Crystal, Space group, System, Method, Remark, Result
gas-phase electron-impact dissociative ionization e + Mo(CO)₃(NH₃) → Mo(CO)₃⁺ + NH₃ + 2e, -, -, ωB97M-V//ωB97X-D3(BJ), not checked against measurements; far from the other functionals, thermochemical threshold energy at 0 K 8.96 eV
ligand substitution [Ce(H₂O)₈]³⁺ + HO₂⁻ → [Ce(HO₂)(H₂O)₆]²⁺ + 2 H₂O in water, -, "ligand, in any protonation state: peroxide", PBE0-D3(BJ)/SMD//B3LYP-D4 with no outer waters, the same calculation in ωB97M-V/SMD missed its lab check; the method's mean absolute error on like measurements is 8.8 log units, log10 of the binding constant at 25 °C 14.6
"antipolar orthorhombic (Pbca) HfO2 with Si on 12.5% of the cation sites, with the dopants filling adjacent cation planes in turn, normal to the polar phase's a axis", -, "stress-free, Hf28Si4O64 cell", DFT (r2SCAN), not checked against measurements, shortest edge of the pseudocubic cell 4.991 Å; middle edge of the pseudocubic cell 5.063 Å; longest edge of the pseudocubic cell 5.131 Å
isolated neutral I–Tl diatomic system, -, "lowest electronic state found, the interaction energy over the bare nuclei's repulsion", scalar-relativistic r²SCAN, "not checked against measurements; lacks spin-orbit coupling, which matters here", screening function (1.2 Å apart) 0.00300; screening function (1.3 Å apart) 0.00213; screening function (1.4 Å apart) 0.00152; screening function (1.5 Å apart) 0.00108; screening function (1.6 Å apart) 0.000761; screening function (1.8 Å apart) 0.000348
hydroxylated m-ZrO₂(1̄11) slab carrying 4.5 bridging OH per nm², -, "reaction Ru(tmm)(CO)3 → Ru(tmm)(CO)2* + CO (Ru(tmm)(CO)3 = tricarbonyl(trimethylenemethane)ruthenium) at a full inhibitor layer of aniline (bound by aniline + OH* → C6H6N* + H2O; 2.3 per nm²), less one molecule per cell,, 1.33 nm² cell", ωB97M-V//r²SCAN+rVV10, not checked against measurements, reaction energy (from the separated reactants to the adsorbed products) -0.07 eV; reaction energy (from the separated reactants to the separated products) -0.14 eV
amorphous indium gallium zinc oxide with an atomic ratio of In:Ga:Zn = 4:2:3, -, "O atom (bonded to 1 In, 1 Ga and 2 Zn; 3.14 Å from the defect) at an O vacancy (charge 0; the missing O was bonded to 2 In and 2 Ga; nearest metals Ga at 1.5 Å, Ga at 1.9 Å, In at 2.4 Å, In at 2.5 Å and Zn at 3.5 Å)", DFT (r2SCAN), not checked against measurements; a learned potential made the glass; it may ionize in a larger cell; with the core hole its sign may differ, initial-state O 1s binding-energy shift (relative to its element's mean in the defect-free film) 0.31 eV; initial-state O 1s binding-energy shift (relative to the same atom without the defect) -0.15 eV
an extra Y atom in hydrogenated amorphous silicon carbonitride (SiCN:H) with 39% H, -, "charge +2, Fermi level at mid-gap, mean over cells' lowest sites", PBEsol on r²SCAN geometries, not checked against measurements; the glass is a bond-switching model; charge or spin leaves the guest in some cells; the glass settled further in some cells, solution energy (against bulk Y) 1.47 eV; solution energy (against a free Y atom) -3.14 eV
tungstenite (tungsten disulfide), "P6₃/mmc, hexagonal", P substituting for W (P_W), r²SCAN+rVV10, -, Bader charge of the P atom (defect charge 0) 0.60 e; Bader charge of the P atom (defect charge -1) 0.60 e